r2SCAN ΔSCF gives an O atom (neighbours Ga at 1.84 Å (which has 4 O), In at 2.15 Å (6 O), In at 2.18 Å (4 O); 3.61 Å from the defect) at an O vacancy holding one H (charge -1; as H on metal; the missing O was bonded to 2 In and 1 Ga; nearest metals In at 1.8 Å, Ga at 2.1 Å, In at 2.4 Å, In at 3.5 Å and Ga at 3.5 Å) in amorphous InGaZnO4 (cooled at 270 K/ps) (remark: not checked against measurements; a learned potential made the glass; it may ionize in a larger cell; metals trap two of the electrons, and in HSE06 such forms are almost never as stable as charge +1; without the cell's charged background, about 0.2 eV higher per unit of positive charge) an O 1s core-level shift (CLS) from the mean O binding energy in the pristine film of -0.72 eV.